Calculated properties

## Pm-3m RuAl(100) on P63/mmc InSe(0001)
r2SCAN+rVV10 results
shortest nearest-neighbor distance across the interface: 2.44 angstrom
interfacial dipole shift: -0.602 eV